Computed values

We ran PET-OMAD-S (machine-learned potential) on B3Al4P3As4 [R3m, rhombohedral] and found that its formation enthalpy is -0.1 eV/atom.